ωB97X-D3(BJ) run on the reactant complex of the gas-phase protolysis RuOF4 + (CH3)2NNH2 → RuO(CH3N(CH3)NH)F3 + HF, singlet finished: hydrogen–fluorine distance for the bond that the reaction forms = 2.02 Å, bond order (Mayer) of the H–F bond formed on going from reactants to products = 0.03
ωB97X-D3(BJ) run on gas-phase formation of IrH4F2 and HF from IrH3F3 and H2 by protonolysis finished: distance between the newly bonded H and F atoms in the second product = 0.93 Å, MBO of the newly formed H–F bond in product 2 = 0.97
ωB97X-D3(BJ) run on precursor complex for gas-phase protolysis, MoO2F2 + (CH3)3CNH2 → MoO2((CH3)3CNH)F + HF, spin multiplicity 1 finished: hydrogen–fluorine distance for the bond that the reaction forms = 2.28 Å, bond order (Mayer) of the H–F bond formed on going from reactants to products = 0.00
ωB97X-D3(BJ) run on TS for gas-phase protolytic ligand exchange between RuF5 and (CH3)3CNH2 forming Ru((CH3)3CNH)F4 with release of HF, doublet-state reaction (remark: spin-contaminated) finished: H-F distance (forming bond) = 1.05 Å, Mayer bond order of the forming H-F bond = 0.67
ωB97X-D3(BJ) run on the transition state of the gas-phase protolysis MoOF4 + H2O2 → MoO(OOH)F3 + HF, singlet path finished: H-F distance (forming bond) = 1.18 Å, Mayer bond order of the forming H-F bond = 0.45
ωB97X-D3(BJ) run on gas-phase protolytic ligand exchange between RhF6 and (CH3)2NNH2 forming Rh(CH3N(CH3)NH)F5 and HF finished: distance between the newly bonded H and F atoms in the second product = 0.93 Å, MBO of the newly formed H–F bond in product 2 = 0.97
ωB97X-D3(BJ) run on product-complex minimum on the gas-phase potential energy surface for the protolysis PtH3F3 + H2 → PtH4F2 + HF, total spin 1 finished: hydrogen–fluorine distance for the bond that the reaction forms = 0.95 Å, bond order (Mayer) of the H–F bond formed on going from reactants to products = 0.91
ωB97X-D3(BJ) run on product-complex minimum on the gas-phase potential energy surface for the protolysis NbF5 + HBr → NbBrF4 + HF, spin multiplicity 1 finished: hydrogen–fluorine distance for the bond that the reaction forms = 0.95 Å, bond order (Mayer) of the H–F bond formed on going from reactants to products = 0.89
ωB97X-D3(BJ) run on pre-reactive complex for the protonolysis reaction WO(CH3O)F3 + CH3OH → WO(CH3O)2F2 + HF in the gas phase, spin multiplicity 1 finished: hydrogen–fluorine distance for the bond that the reaction forms = 2.34 Å, bond order (Mayer) of the H–F bond formed on going from reactants to products = 0.00
ωB97X-V run on the reactant complex of the gas-phase protolysis RuO(OH)F3 + H2O → RuO(OH)2F2 + HF, singlet finished: hydrogen–fluorine distance for the bond that the reaction forms = 2.22 Å, bond order (Mayer) of the H–F bond formed on going from reactants to products = 0.00
ωB97X-D3(BJ) run on saddle point for the gas-phase RuF5 + SiHCl3 → Ru(SiCl3)F4 + HF silylation reaction, S = 3/2 finished: H-F distance (forming bond) = 1.28 Å, Mayer bond order of the forming H-F bond = 0.31